Compound	System	Method	Remark	Reaction energy relative to the gas-phase molecule and the pristine glass (negative = exothermic) [eV]
organosilica glass (SiCOH) with equimolar CH3 and Si (model composition Si$_{22}$C$_{22}$O$_{33}$H$_{66}$)	reaction Si-O + HF → Si-F + H-O of one molecule with one Si-O bond, at one 1.62 Å bond picked as typical, with the attacked Si bonded to 3 O and 1 C, and the leaving O to 2 Si at an angle of 150° to the bond	rev-vdW-DF2 on r2SCAN+rVV10 geometries	the same calculation in r2SCAN+rVV10 missed its lab check on reaction energies; the glass is a bond-switching model	-0.42